When Au on Ti's site in tetragonal SrTiO3 (I4/mcm) (charge -3, atom: Sr with 10 O at 2.54 to 3.13 Å and 1 Au at 2.89 Å, 2.9 Å from the defect) is calculated with HSE06 ΔSCF on r2SCAN geometries (remark: such values missed their lab check, which had only other elements), the Sr 3d core-electron binding energy shift (ΔCEBE) relative to the pristine lattice is -0.37 eV. When the (Sn<sub>Hf</sub> + Sr<sub>Hf</sub>) complex in monoclinic hafnium dioxide (charge -2, atom: Sr with 7 O at 2.29 to 2.49 Å, part of the defect) is calculated with HSE06 ΔSCF on r2SCAN geometries (remark: such values missed their lab check, which had only other elements), the Sr 3d XPS chemical shift vs. Sr on the Hf site (q = -2) is 0.12 eV.